BEEF-vdW gives the (10$\bar{1}$0) face of hexagonal Bi$_2$Sr$_6$Zn (#189) (thickness t = 7.6 Å) a calculated VBM–CBM gap of 0.00 eV. HSE06 gives the (010) surface of Pd6Cu5Ge (Cmmm) (12.6 Å film) a calculated VBM–CBM gap of 0.00 eV. vdW-DF3-opt1 predicts that AlCTa$_2$ MAX phase has a calculated VBM–CBM gap of 0.00 eV. As measured, AlCTa2 (P63/mmc) has a band gap of 0 eV (211 MAX phase, a metal, no gap). vdW-DF2 gives the (010) surface of Sn2GeSi (P21/m) (6.4 Å film, hydrogen-capped) a calculated VBM–CBM gap of 1.08 eV. HSEsol gives the (100) face of tetragonal Ge$_2$NbTi$_2$ (#127) (thickness t = 10.2 Å) a calculated VBM–CBM gap of 0.00 eV. HSE06 gives the (110) face of tetragonal N$_2$NaTa (#122) (thickness t = 15.0 Å) a calculated VBM–CBM gap of 1.92 eV. GW (G0W0 from r2SCAN) predicts that irarsite (IrAsS) (P213) has a calculated VBM–CBM gap of 2.13 eV. HSE12s predicts that the (101) face of tetragonal AgIn$_4$Rh$_5$ (#123) (thickness t = 9.4 Å) has a calculated VBM–CBM gap of 0.00 eV. HSE06 gives cubic Cs$_2$H$_6$Pd (#225) a calculated VBM–CBM gap of 4.42 eV. rev-vdW-DF2 predicts that the (100) face of monoclinic CdCsInP$_2$ (#12) (thickness t = 20.5 Å) has a calculated VBM–CBM gap of 0.55 eV. HSE06 predicts that the (110) surface of ZnHfN2 (I-42d) (6.6 Å film) has a calculated VBM–CBM gap of 2.07 eV. HISS predicts that the (010) face of monoclinic Bi$_2$F$_8$Zn (#12) (thickness t = 7.3 Å) has a calculated VBM–CBM gap of 6.52 eV. HSE06 gives the (001) face of orthorhombic F$_3$V (#62) (thickness t = 7.8 Å) (remark: doubtful: the result may owe much to the strain of another method's geometry) a calculated VBM–CBM gap of 0.75 eV. LDA predicts that a 2D form of monoclinic MoTe$_4$Zr (#8) (number of layers: 1) has a calculated VBM–CBM gap of 0.00 eV. BLYP predicts that the (10$\bar{1}$0) face of rhombohedral CuK$_5$Sb$_2$ (#166) (thickness t = 8.5 Å) has a calculated VBM–CBM gap of 0.00 eV. PBEsol gives a thin film exposing the (110) face of CuGaNiRh (roughly 8 Å in thickness, outermost Cu sites occupied by Mn) a calculated VBM–CBM gap of 0.00 eV. CAM-B3LYP gives Li6TaNb4VCo6Al6 (P1) a calculated VBM–CBM gap of 2.96 eV. PBEsol gives the (010) face of orthorhombic Au$_2$CuSn$_3$ (#63) (thickness t = 11.2 Å) a calculated VBM–CBM gap of 0.00 eV. HSE06 gives the (10$\bar{1}$0) face of hexagonal InIrNb (#189) (thickness t = 13.3 Å) a calculated VBM–CBM gap of 0.00 eV. HISS predicts that the (110) face of monoclinic NNi$_2$Ti$_6$ (#12) (thickness t = 11.4 Å) has a calculated VBM–CBM gap of 0.00 eV. r2SCAN+rVV10 predicts that the (110) surface of Nb8In (I4/mmm) (13.9 Å film) has a calculated VBM–CBM gap of 0.00 eV. HISS gives the (10$\bar{1}$0) face of hexagonal BiCu$_3$Sn$_2$ (#194) (thickness t = 3.6 Å) a calculated VBM–CBM gap of 0.00 eV. TM predicts that tetragonal Cl$_8$KNaTl$_2$ (#82) has a calculated VBM–CBM gap of 2.32 eV. HSE06+D3 gives a sheet of ZrSnSe4 (P2/c) (1 layer) a calculated VBM–CBM gap of 1.21 eV. r2SCAN gives the (11$\bar{2}$0) face of hexagonal N$_4$TaW$_3$ (#187) (thickness t = 5.7 Å) a calculated VBM–CBM gap of 0.00 eV. r2SCAN predicts that the (10$\bar{1}$0) face of rhombohedral F$_3$Ir (#167) (thickness t = 4.3 Å) has a calculated VBM–CBM gap of 0.00 eV. HSE06+D3 predicts that a 2D form of monoclinic AlNaP$_2$Se$_6$ (#5) (thickness of 2 layers) has a calculated VBM–CBM gap of 3.06 eV. HSE06 predicts that cubic AgCo$_4$Se$_8$ (#216) has a calculated VBM–CBM gap of 0.00 eV. PBEsol gives the (001) face of orthorhombic GeNiSiY (#63) (thickness t = 8.0 Å) a calculated VBM–CBM gap of 0.00 eV. HISS gives the (010) face of monoclinic Ba$_3$Ge$_2$In$_4$ (#12) (thickness t = 7.1 Å) a calculated VBM–CBM gap of 0.00 eV. PBEsol predicts that the (100) face of tetragonal BaGa$_4$ (#139) (thickness t = 13.6 Å) has a calculated VBM–CBM gap of 0.00 eV. TASK predicts that the (11$\bar{2}$0) face of rhombohedral BrF$_6$Rb (#166) (thickness t = 7.8 Å) has a calculated VBM–CBM gap of 4.85 eV.